First-principles data

formula; symmetry; case; method; remark; result
the reaction CoCl2* + Si* → CoCl* + SiCl* on Co/Si-terminated CoSi(100); -; -; r2SCAN+rVV10//rev-vdW-DF2; "this method puts whole depositions too far uphill; the energy of spin polarization is rev-vdW-DF2's; the slab's lower magnetic state isn't used"; reaction energy (each species adsorbed separately) 0.62 eV
SiGe (F-43m) with Bi on 6.25% of the Si sites (1.5×10²¹ cm⁻³); -; ordered alloy, periodic array of neutral dopants, at the undoped r2SCAN lattice, no spin-orbit coupling; TASK on r2SCAN geometries; "not checked against measurements; the sampled k-points may miss some valleys"; Fermi level above the conduction band edge (undoped host with as many electrons in jellium) 0.376 eV
the gas-phase dissociation TiCp(NMe2) → TiCp + NMe2; -; -; r2SCAN-D4//ωB97X-D3(BJ); "not checked against measurements; a ground state's spin is unsure"; bond dissociation energy at 0 K 3.60 eV
corundum (aluminium oxide); -; point defect C(O), charge 0, spin 1, about C2 symmetry, nucleus: Al with 5 O at 1.86 to 1.99 Å and 1 C at 1.94 Å, 1.94 Å from the atom with the most spin, mean of 2 alike; HSE06; the isotropic part lacks core polarization; "isotropic ²⁷Al hyperfine coupling a 3.11 MHz; axial ²⁷Al hyperfine coupling b (A∥ = a + 2b) 3.54 MHz"
dissociative ionization of gas-phase WCl4 by electron impact to give WCl3⁺ + Cl + 2e⁻; -; -; PBE0-D3(BJ)//ωB97X-D3(BJ); "not checked against measurements; a ground state's spin is unsure"; thermochemical threshold energy at 0 K 12.07 eV
amorphous SiO2 with free OH (rearranged, 4.1 HCl adsorbed per nm²); -; 1.45 nm² cell; r2SCAN+rVV10; "a rebuilt layer, which a real surface needn't reach; one patch of a glass that a learned potential made"; "mean Bader charge (added Cl bonded to 1 Si) -0.78 e; mean Cl-Si bond length (added Cl bonded to 1 Si) 2.030 Å"
ZrO2:Y (Pca2₁, 6.25% cation-site substitution, 1.56% of O sites vacant for charge balance); -; clamped to the polar phase's (001) plane at -1% biaxial strain, in its own lowest orientation, one quasi-random Zr30Y2O63 cell; HSE06 on r2SCAN+rVV10 geometries; not checked against measurements; energy relative to the polar Pca21 film 0.0 meV per formula unit
InSb (indium(III) antimonide); F-43m; glide on (111) with slip vector 1/6[11-2], in the glide set, beside an intrinsic fault, as in twinning; LDA on r2SCAN geometries; not checked against measurements; "unstable stacking fault energy (relaxed only along the normal, relative to the perfect crystal) 959 mJ/m²; fault energy after the whole slip (relaxed only along the normal, relative to the perfect crystal) 39.1 mJ/m²"
*Al(CH3)Cl → *Al(CH3) + *Cl over Rh(111); -; -; rev-vdW-DF2; this method puts whole depositions too far uphill; reaction energy (each species adsorbed separately) -0.20 eV
amorphous In-Zn oxide (In:Zn = 1:3); -; "O atom (neighbours Zn at 1.89 Å (which has 4 O), Zn at 2.07 Å (5 O), In at 2.10 Å (6 O), In at 2.42 Å (6 O); 2.61 Å from the defect) at interstitial H (charge -1; as H on metal; nearest metals Zn at 1.6 Å, Zn at 1.9 Å, In at 2.9 Å, Zn at 3.0 Å and Zn at 3.0 Å)"; r2SCAN ΔSCF; "not checked against measurements; a learned potential made the glass; usually not the lowest form at this charge; without the cell's charged background, about 0.2 eV higher per unit of positive charge"; core-level O 1s binding-energy shift (relative to its element's mean in the defect-free film) -0.73 eV
a parallel bilayer of GaS in AbbA BccB stacking; -; sites lettered from the bottom, anions in capitals, in an applied vertical field D/ε0, positive upward, atoms held fixed; HSE06 on r2SCAN+rVV10 geometries; not checked against measurements; out-of-plane electronic polarizability per area over ε0 (slope of the potential step against the field) 12.29 Å
amorphous indium gallium zinc oxide with an atomic ratio of In:Ga:Zn = 3:2:1; -; "Ga atom (bonded to 4 O; 3.05 Å from the defect) at an O vacancy holding two H (charge 0; as two H on metals; the missing O was bonded to 2 In, 1 Ga and 1 Zn; nearest metals Zn at 1.9 Å, Ga at 2.1 Å, In at 2.5 Å, In at 3.1 Å and In at 3.6 Å)"; LAK on r2SCAN geometries; "such values missed their lab check; a learned potential made the glass; the sign means little, as η is near 1"; quadrupole coupling C_Q of ⁷¹Ga -16.7 MHz
the gas-phase ion-pair formation e⁻ + Cu(OH)(Me-amd) → Cu(Me-amd)⁺ + OH⁻ + e⁻; -; Me-amd: N,N'-dimethylacetamidinato; ωB97M-V//ωB97X-D3(BJ); not checked against measurements; thermochemical threshold energy at 0 K 8.26 eV
Cu2O(100) with a bridging OH density of 5.6 nm⁻², as a model of the native oxide on Cu; -; reaction Ru(EtCp)(NC4H4) → Ru(NC4H4)* + EtCp* (Ru(EtCp)(NC4H4) = (ethylcyclopentadienyl)(pyrrolyl)ruthenium), 1.43 nm² cell, gas at 10 Pa; transition-state theory on r2SCAN+rVV10; "this method missed its lab check on sticking probabilities; the product can fall back, so it assumes a further step that takes 1 s; with estimated vibrations"; "log10 of the net rate per site in s⁻¹, ignoring competing reactions (150 °C) -28.5; log10 of the net rate per site in s⁻¹, ignoring competing reactions (250 °C) -24.8; log10 of the net rate per site in s⁻¹, ignoring competing reactions (350 °C) -23.1; log10 of the net rate per site in s⁻¹, ignoring competing reactions (450 °C) -21.9"
Si2CN4; Aea2; B on C's site; r2SCAN with HSE06 band edges + a polaron self-interaction correction; this method missed its lab check on levels; "zero phonon line (electron capture at charge 0) 3.49 eV; relaxation energy (electron capture at charge 0) 0.63 eV; mean phonon energy (electron capture at charge 0) 107 meV; lower bound on the Huang Rhys factor (electron capture at charge 0) 5.9; classical barrier to nonradiative capture (electron capture at charge 0) 3.21 eV; emission width at 300 K (electron capture at charge 0) 0.62 eV"
Pca2₁ ZrO2 with 6.25% Ti on the cation sites; -; stress-free, one quasi-random Zr30Ti2O64 cell, single domain, axis 1 the long one and 3 along the polarization as counted from fluorite; LDA; not checked against measurements; "piezoelectric constant e33 -1.92 C/m²; piezoelectric constant e31 -1.68 C/m²; piezoelectric constant e32 -1.98 C/m²; piezoelectric constant e15 -0.30 C/m²; piezoelectric constant e24 0.81 C/m²"
β-gallia; -; point defect As(Ga), octahedral Ga site, neutral; HSE06; -; "distance from As to O (the 5th to 6th nearest O) 2.38 Å; stretching force constant between As and O (the 5th to 6th nearest O) 0.1 eV/Å²"
Sc + Pt system (two neutral atoms in free space); -; lowest electronic state found, relative to the separate atoms; scalar-relativistic Hartree-Fock; "not checked against measurements; lacks spin-orbit coupling, which matters here"; "interaction energy (1.6 Å apart) 7.562 eV; interaction energy (1.8 Å apart) 1.996 eV; interaction energy (2 Å apart) -0.091 eV"
substitutional Br at a top-layer Si site of the Si-terminated ZrSi2(021) surface; -; axes c < a < b, Br relaxes off the site; BEEF-vdW on rescaled rev-vdW-DF2 geometries; the same calculation in rev-vdW-DF2 missed its lab check on pure metals; "substitution energy (Br taken from gaseous HBr minus ½ H2, Si returned to solid Si) -1.88 eV; segregation energy (from the like site 5.6 Å deep, negative if this site is favored) -4.52 eV"
gas-phase reaction SiCl3(dmae) → SiCl3 + dmae; -; dmae: 2-dimethylaminoethoxo; a collision-limit estimate on PBE0-D3(BJ); not checked against measurements; "log10 of an upper bound on the high-pressure rate constant in s⁻¹ (200 °C) -29.6; log10 of an upper bound on the high-pressure rate constant in s⁻¹ (300 °C) -20.8; log10 of an upper bound on the high-pressure rate constant in s⁻¹ (400 °C) -14.6"
freestanding (-111)-oriented monoclinic HfO2 (P21/c) thin film with a thickness of 6 cation layers; -; 2×1 cell, bare, doped with 2 Al for Hf and 1 O vacancy per 87 Å² cell, dopants in the middle layers; r2SCAN on r2SCAN+rVV10 geometries; not checked against measurements; "solution energy (taking up corundum and giving off monoclinic HfO2) 1.599 eV per Al; magnitude of the change on doping in the vacuum-level step 0.03 eV"
Ge:B (Fd-3m, [B] = 6.8×10²⁰ cm⁻³, 1.56% of Ge sites); -; periodic array of neutral dopants, at the undoped r2SCAN lattice, no spin-orbit coupling, conduction band edge taken at L; HSE06 on r2SCAN geometries; this method missed its lab check; "rise of the absorption edge (undoped host with as many holes in jellium) 0.588 eV; optical effective mass (undoped host with as many holes in jellium) 0.289 m_e; unscreened plasma energy (undoped host with as many holes in jellium) 1.80 eV"
reaction Ti(CH3)Cl3* + Si* → Ti(CH3)Cl2* + SiCl* on Si-terminated C49-TiSi2(021) (axes a < c < b); -; -; optB88-vdW//rev-vdW-DF2; the same calculation in rev-vdW-DF2 missed its lab check; activation barrier from the separately adsorbed reactants 0.57 eV
TiB2 (titanium diboride); P6/mmm; Ni impurity, rich limits set by the pure elements or spontaneous vacancies, ignoring other compounds; RPBE on r2SCAN geometries; "not checked against measurements; may not be converged with the cell's size; this route is in doubt"; "equilibrium activation energy of diffusion as an interstitial, from its most stable site (Ti-rich) 5.86 eV; equilibrium activation energy of diffusion as an interstitial, from its most stable site (B-rich) 6.01 eV"